Calculated properties

Al2NiTa(100) slab [I-4m2], 7.6 Å film; PW91 (remark: doubtful: it includes the strain energy of another functional's geometry); specific surface energy 1.79 J m⁻²
GaIn2P2Sb(11-20) slab [P3m1], 4.3 Å film; WC (remark: doubtful: it includes the strain energy of another functional's geometry); specific surface energy 0.40 J m⁻²
zinc-blende ZnTe(110) slab, 10.9 Å film; PET-MAD-S 1.6 (machine-learned potential); specific surface energy 0.35 J m⁻²; vs experiment: surface energy 0.56 J/m² ((110) face, fracture energy, fracture experiments)
hexagonal close-packed Al(10-10) slab, 12.3 Å film; GGA-PBE; specific surface energy 0.80 J m⁻²; vs experiment: Al (fcc, Fm-3m): mean surface energy 1.1 J/m²
NbP(110) slab [I4_1md], 8.2 Å film; GGA-PBE (remark: doubtful: it includes the strain energy of another functional's geometry); specific surface energy 2.21 J m⁻²
Zr2TaC3 [P-3m1], (10-10) surface, 8.4 Å film; GGA-PBEsol; specific surface energy 3.65 J m⁻²
ordered Sn0.5Si0.5O2(100) slab [C2], 10.0 Å film; GGA-PBEsol (remark: doubtful: it includes the strain energy of another functional's geometry); specific surface energy 1.36 J m⁻²
rhombohedral Bi(10-11) slab [R-3m], 18.9 Å film; DFT-LDA (remark: doubtful: it includes the strain energy of another functional's geometry); specific surface energy 0.59 J m⁻²; vs experiment: Bi (phase not stated): mean surface energy 0.501 J/m² (509 to 518 K)